Compound; System; Method; Mean Born effective charge of nitrogen at right angles to the c axis [e]; Mean Born dynamical charge of N along [0001] or [001] (c axis) [e]
wurtzite GaN co-doped with Ca (4.17% of cation sites) and Zr (4.17% of cation sites); fully relaxed, single Ga44Ca2Zr2N48 SQS; r2SCAN+rVV10; -2.68; -2.83
wurtzite AlN co-doped with Zn (12.5% of cation sites) and Zr (12.5% of cation sites); fully relaxed, single Al36Zn6Zr6N48 SQS; r2SCAN+rVV10; -2.67; -2.86
wurtzite AlN co-doped with Ca (8.33% of cation sites) and Si (8.33% of cation sites); (0001)-oriented film at -2% biaxial strain, single Al40Ca4Si4N48 special quasirandom structure; r2SCAN+rVV10; -2.56; -2.70
wurtzite AlN co-doped with Mg (16.7% of cation sites) and Hf (16.7% of cation sites); (0001)-oriented film at +1% biaxial strain, single Al32Mg8Hf8N48 special quasirandom structure; r2SCAN+rVV10; -2.64; -2.86